At the r2SCAN+rVV10 level, CuCd3Cl8 (C2/m) shows an effective mass of electrons in the layer plane of 7.1 mₑ, an electron DOS effective mass of 4.2 mₑ, an electron effective density of states (Nc) at 300 K of 2.1e+20 cm⁻³, an energy separation to the next conduction band of the same spin of 2.85 eV, a hole mass of 3.1 mₑ and an in-plane hole mass of 2.9 mₑ.

At the r2SCAN+rVV10 level, monoclinic UHoSe₄ (C2/m) shows an effective mass of electrons in the layer plane of 5.4 mₑ, an electron DOS effective mass of 6.4 mₑ, an electron effective density of states (Nc) at 300 K of 4e+20 cm⁻³, an energy separation to the next conduction band of the same spin of 0.03 eV, a hole mass of 1.1 mₑ and an in-plane hole mass of 0.86 mₑ.

At the r2SCAN+rVV10 level, monoclinic YbEuI₄ (P2/m) shows an effective mass of electrons in the layer plane of 0.45 mₑ, an electron DOS effective mass of 0.60 mₑ, an electron effective density of states (Nc) at 300 K of 1.2e+19 cm⁻³, an energy separation to the next conduction band of the same spin of 0.15 eV, an opposite-spin CB edge relative to the overall CB minimum of 0.30 eV and a hole density-of-states effective mass of 35 mₑ.

According to r2SCAN+U+rVV10, triclinic Cr₂MgF₁₂ (P-1) has an effective mass of electrons in the layer plane of 10 mₑ, an electron DOS effective mass of 4.8 mₑ, an electron effective density of states (Nc) at 300 K of 2.6e+20 cm⁻³, an energy separation to the next conduction band of the same spin of 0.02 eV, an opposite-spin CB edge relative to the overall CB minimum of 0.89 eV and a hole mass of 12 mₑ.

At the r2SCAN+rVV10 level, NaNpCl6 (C2/m) shows an effective mass of electrons in the layer plane of 7.3 mₑ, an electron DOS effective mass of 5.2 mₑ, an electron effective density of states (Nc) at 300 K of 2.9e+20 cm⁻³, an energy separation to the next conduction band of the same spin of 0.01 eV, an opposite-spin CB edge relative to the overall CB minimum of 0.75 eV and a hole mass of 6.7 mₑ.

At the r2SCAN+rVV10 level, triclinic MgAgBr₄ (P-1) shows an effective mass of electrons in the layer plane of 1.4 mₑ, an electron DOS effective mass of 3.7 mₑ, an electron effective density of states (Nc) at 300 K of 1.8e+20 cm⁻³, an energy separation to the next conduction band of the same spin of 0.01 eV, a hole mass of 4.0 mₑ and an in-plane hole mass of 4.8 mₑ.

According to r2SCAN+U+rVV10, monoclinic VF₄ (P2₁/c) has an effective mass of electrons in the layer plane of 21 mₑ, an electron DOS effective mass of 23 mₑ, an electron effective density of states (Nc) at 300 K of 2.8e+21 cm⁻³, an energy separation to the next conduction band of the same spin of 0.00 eV, a hole mass of 11 mₑ and an in-plane hole mass of 7.2 mₑ.

According to r2SCAN+rVV10, triclinic C₂₄H₃₂FeN₈O₄ (P-1) has an effective mass of electrons in the layer plane of 2.9 mₑ, an electron DOS effective mass of 9.8 mₑ, an electron effective density of states (Nc) at 300 K of 7.7e+20 cm⁻³, an energy separation to the next conduction band of the same spin of 0.00 eV, a hole density-of-states effective mass of 11 mₑ and an effective density of states for holes at T = 300 K of 8.9e+20 cm⁻³.

At the r2SCAN+rVV10 level, InSiTe3 (C2/m) shows an effective mass of electrons in the layer plane of 0.48 mₑ, an electron DOS effective mass of 1.0 mₑ, an electron effective density of states (Nc) at 300 K of 2.5e+19 cm⁻³, an energy separation between the two lowest conduction bands of 0.17 eV, a hole mass of 0.58 mₑ and an in-plane hole mass of 0.43 mₑ.

At the r2SCAN+rVV10 level, orthorhombic TiPb₁₅O₁₇ (Pmm2) shows an effective mass of electrons in the layer plane of 0.63 mₑ, an electron DOS effective mass of 0.62 mₑ, an electron effective density of states (Nc) at 300 K of 1.2e+19 cm⁻³, an energy separation between the two lowest conduction bands of 0.02 eV, a hole mass of 2.3 mₑ and an in-plane hole mass of 3.2 mₑ.

According to r2SCAN+rVV10, triclinic TaS₂BrCl (P-1) has an effective mass of electrons in the layer plane of 1.4 mₑ, an electron DOS effective mass of 4.2 mₑ, an electron effective density of states (Nc) at 300 K of 2.2e+20 cm⁻³, an energy separation between the two lowest conduction bands of 0.61 eV, a hole mass of 2.2 mₑ and an in-plane hole mass of 3.8 mₑ.

According to r2SCAN+rVV10, triclinic NpH₄I₅ (P1) has an effective mass of electrons in the layer plane of 3.0 mₑ, an electron DOS effective mass of 2.8 mₑ, an electron effective density of states (Nc) at 300 K of 1.2e+20 cm⁻³, an energy separation to the next conduction band of the same spin of 0.51 eV, an opposite-spin CB edge relative to the overall CB minimum of 0.03 eV and a hole mass of 18 mₑ.

At the r2SCAN+U+rVV10 level, monoclinic ordered MnBr₁.₅Cl₀.₅ (C2/m) shows an effective mass of electrons in the layer plane of 1.2 mₑ, an electron DOS effective mass of 5.5 mₑ, an electron effective density of states (Nc) at 300 K of 3.3e+20 cm⁻³, an energy separation to the next conduction band of the same spin of 0.00 eV, a hole mass of 1.9 mₑ and an in-plane hole mass of 1.2 mₑ.

According to r2SCAN+rVV10, monoclinic KCd₃Cl₇·4H₂O (P2₁/m) has an effective mass of electrons in the layer plane of 0.42 mₑ, an electron DOS effective mass of 0.43 mₑ, an electron effective density of states (Nc) at 300 K of 7.2e+18 cm⁻³, an energy separation between the two lowest conduction bands of 0.59 eV, a hole mass of 3.4 mₑ and an in-plane hole mass of 2.9 mₑ.

According to r2SCAN+rVV10, monoclinic In₃SbSe₆ (P2₁/m) has an effective mass of electrons in the layer plane of 0.51 mₑ, an electron DOS effective mass of 1.3 mₑ, an electron effective density of states (Nc) at 300 K of 3.8e+19 cm⁻³, an energy separation between the two lowest conduction bands of 0.00 eV, a hole mass of 0.77 mₑ and an in-plane hole mass of 0.75 mₑ.

At the r2SCAN+rVV10 level, NaH2SeI (Pmma) shows an effective mass of electrons in the layer plane of 0.40 mₑ, an electron DOS effective mass of 0.36 mₑ, an electron effective density of states (Nc) at 300 K of 5.4e+18 cm⁻³, an energy separation between the two lowest conduction bands of 0.49 eV, a hole mass of 1.1 mₑ and an in-plane hole mass of 2.0 mₑ.

At the r2SCAN+U+rVV10 level, monoclinic RhCrBr₆ (C2) shows an effective mass of electrons in the layer plane of 3.1 mₑ, an electron DOS effective mass of 2.1 mₑ, an electron effective density of states (Nc) at 300 K of 7.9e+19 cm⁻³, an energy separation to the next conduction band of the same spin of 0.02 eV, an opposite-spin CB edge relative to the overall CB minimum of 0.16 eV and a hole mass of 3.1 mₑ.

At the r2SCAN+rVV10 level, triclinic C₁₇H₁₄CuN₅S (P-1) shows an effective mass of electrons in the layer plane of 4.0 mₑ, an electron DOS effective mass of 3.5 mₑ, an electron effective density of states (Nc) at 300 K of 1.6e+20 cm⁻³, an energy separation between the two lowest conduction bands of 0.12 eV, a hole mass of 38 mₑ and an in-plane hole mass of 32 mₑ.

At the r2SCAN+rVV10 level, orthorhombic DyGdS₂Cl₂ (Pmm2) shows an effective mass of electrons in the layer plane of 6.0 mₑ, an electron DOS effective mass of 10 mₑ, an electron effective density of states (Nc) at 300 K of 8.2e+20 cm⁻³, an energy separation to the next conduction band of the same spin of 0.01 eV, a hole mass of 0.54 mₑ and an in-plane hole mass of 0.36 mₑ.

At the r2SCAN+rVV10 level, monoclinic ZnBiO₂I (P2₁/m) shows an effective mass of electrons in the layer plane of 1.0 mₑ, an electron DOS effective mass of 1.5 mₑ, an electron effective density of states (Nc) at 300 K of 4.6e+19 cm⁻³, an energy separation between the two lowest conduction bands of 0.30 eV, a hole mass of 1.2 mₑ and an in-plane hole mass of 0.84 mₑ.

At the r2SCAN+rVV10 level, RbAgIBr6 (Imm2) shows an effective mass of electrons in the layer plane of 1.6 mₑ, an electron DOS effective mass of 2.1 mₑ, an electron effective density of states (Nc) at 300 K of 7.7e+19 cm⁻³, an energy separation to the next conduction band of the same spin of 0.77 eV, a hole mass of 3.5 mₑ and an in-plane hole mass of 3.0 mₑ.

At the r2SCAN+rVV10 level, orthorhombic C₁₀H₈N₆Se₂Zn (Cmce) shows an effective mass of electrons in the layer plane of 1.5 mₑ, an electron DOS effective mass of 2.4 mₑ, an electron effective density of states (Nc) at 300 K of 9.5e+19 cm⁻³, an energy separation between the two lowest conduction bands of 0.07 eV, a hole mass of 6.5 mₑ and an in-plane hole mass of 4.8 mₑ.

At the r2SCAN+rVV10 level, monoclinic GeH₂At₂ (C2/m) shows an effective mass of electrons in the layer plane of 0.17 mₑ, an electron DOS effective mass of 0.34 mₑ, an electron effective density of states (Nc) at 300 K of 5.1e+18 cm⁻³, an energy separation between the two lowest conduction bands of 0.77 eV, a hole mass of 1.1 mₑ and an in-plane hole mass of 0.73 mₑ.

At the r2SCAN+rVV10 level, orthorhombic AlYSe₃ (Cmc2₁) shows an effective mass of electrons in the layer plane of 0.46 mₑ, an electron DOS effective mass of 1.3 mₑ, an electron effective density of states (Nc) at 300 K of 3.9e+19 cm⁻³, an energy separation between the two lowest conduction bands of 0.00 eV, a hole mass of 1.3 mₑ and an in-plane hole mass of 1.5 mₑ.

According to r2SCAN+rVV10, monoclinic In₂ZnCl₂F₂ (C2/m) has an effective mass of electrons in the layer plane of 0.42 mₑ, an electron DOS effective mass of 1.8 mₑ, an electron effective density of states (Nc) at 300 K of 6.2e+19 cm⁻³, an energy separation between the two lowest conduction bands of 0.56 eV, a hole mass of 0.71 mₑ and an in-plane hole mass of 0.57 mₑ.

At the r2SCAN+rVV10 level, triclinic Re₂CuO₈ (P-1) shows an effective mass of electrons in the layer plane of 15 mₑ, an electron DOS effective mass of 12 mₑ, an electron effective density of states (Nc) at 300 K of 9.9e+20 cm⁻³, an energy separation to the next conduction band of the same spin of 1.82 eV, an opposite-spin CB edge relative to the overall CB minimum of 1.88 eV and a hole mass of 5.6 mₑ.

At the r2SCAN+rVV10 level, monoclinic NaAsBr₄ (C2/c) shows an effective mass of electrons in the layer plane of 1.1 mₑ, an electron DOS effective mass of 2.7 mₑ, an electron effective density of states (Nc) at 300 K of 1.1e+20 cm⁻³, an energy separation between the two lowest conduction bands of 0.28 eV, a hole mass of 1.8 mₑ and an in-plane hole mass of 2.6 mₑ.

According to r2SCAN+rVV10, monoclinic HoN₃O₉ (P2₁/c) has an effective mass of electrons in the layer plane of 2.9 mₑ, an electron DOS effective mass of 3.6 mₑ, an electron effective density of states (Nc) at 300 K of 1.7e+20 cm⁻³, an energy separation between the two lowest conduction bands of 0.06 eV, a hole mass of 12 mₑ and an in-plane hole mass of 9.2 mₑ.

At the r2SCAN+rVV10 level, PuSBr (Pmmn) shows an effective mass of electrons in the layer plane of 5.2 mₑ, an electron DOS effective mass of 11 mₑ, an electron effective density of states (Nc) at 300 K of 9.6e+20 cm⁻³, an energy separation to the next conduction band of the same spin of 0.00 eV, a hole mass of 23 mₑ and an in-plane hole mass of 15 mₑ.

At the r2SCAN+rVV10 level, monoclinic ordered In₀.₅Al₀.₅Cl₃ (C2) shows an effective mass of electrons in the layer plane of 1.1 mₑ, an electron DOS effective mass of 1.0 mₑ, an electron effective density of states (Nc) at 300 K of 2.7e+19 cm⁻³, an energy separation between the two lowest conduction bands of 1.75 eV, a hole mass of 3.2 mₑ and an in-plane hole mass of 4.1 mₑ.

According to r2SCAN+rVV10, monoclinic PdNaBr₄ (P2₁/c) has an effective mass of electrons in the layer plane of 9.6 mₑ, an electron DOS effective mass of 5.9 mₑ, an electron effective density of states (Nc) at 300 K of 3.6e+20 cm⁻³, an energy separation to the next conduction band of the same spin of 0.00 eV, a hole mass of 9.7 mₑ and an in-plane hole mass of 13 mₑ.

At the r2SCAN+rVV10 level, Pb(O2)Br2 (C2/m) shows an effective mass of electrons in the layer plane of 20 mₑ, an electron DOS effective mass of 12 mₑ, an electron effective density of states (Nc) at 300 K of 9.9e+20 cm⁻³, an energy separation to the next conduction band of the same spin of 0.00 eV, a hole mass of 3.4 mₑ and an in-plane hole mass of 2.3 mₑ.